First-principles data

When Co$_{3}$Ge$_{2}$(10$\bar{1}$1) surface [R$\bar{3}$m] (16.6 Å thick layer) is calculated with DFT (PBEsol), the net magnetization is 0.25 μB per atom. We ran optPBE-vdW on CaMnF6 [C2/m] and found that its net magnetization is 0.38 μB per atom. We ran optB86b-vdW+U on NiCO$_{5}$ [P1] (remark: doubtful: the run may have ended in a false, metastable or unconverged electronic or spin state) and found that its net magnetization is 0.29 μB per atom. We ran hybrid DFT (HSE06) on MgZn2NiO4 [Cmmm] and found that its net magnetization is 0.25 μB per atom. We ran hybrid DFT (HSE06) on a (10-11) film of iron monostannide (roughly 8 angstroms thick) and found that its net magnetization is 1.35 μB per atom. We ran DFT (PBEsol) on the (100) surface of VPt7 [I4/mmm] (5.8 Å film) and found that its net magnetization is 0.02 μB per atom. When Co$_{5}$CuAl$_{6}$(010) surface [Cmmm] (18.2 Å thick layer) is calculated with vdW-DF2, the net magnetization is 0.02 μB per atom. We ran DFT (PBEsol) on TaNb$_{3}$Co$_{8}$Al$_{4}$ [Pm$\bar{3}$m] and found that its net magnetization is 0.50 μB per atom.